Calculated properties

Compound & Symmetry & Method & Remark & N type limit below conduction band [eV] \\
\hline
LaV3O9 & P21/m & r2SCAN with HSE06 band edges & only lower bounds & 0.41 \\
orthorhombic BiO(NO₃) & Pcca, orthorhombic & r2SCAN+rVV10 with HSE06 band edges & only lower bounds & 1.76 \\
monoclinic KTaS₅ (potassium tantalum sulfide) & P2₁/c, monoclinic & r2SCAN with HSE06 band edges & - & 0.85 \\
edgarbaileyite (Hg₆Si₂O₇) & - & r2SCAN with HSE06 band edges & only lower bounds & 0.20 \\
rhombohedral IrF₃ (iridium fluoride) & R3̄c, rhombohedral & r2SCAN with HSE06 band edges & - & 0.64 \\
Bi2GeO5 & Cmc21 & r2SCAN with HSE06 band edges & - & 0.67 \\
monoclinic Hg₂P₃Cl & C2/c, monoclinic & r2SCAN with HSE06 band edges & - & 0.16 \\
Sm2Ti2O5S2 & I4/mmm & r2SCAN with HSE06 band edges & - & -0.89 \\
tetragonal Ba₂ZnGe₂O₇ & P4̄2₁m, tetragonal & r2SCAN with HSE06 band edges & only lower bounds & 0.22 \\
K3Zn2F7 & I4/mmm & r2SCAN with HSE06 band edges & only lower bounds & 1.26 \\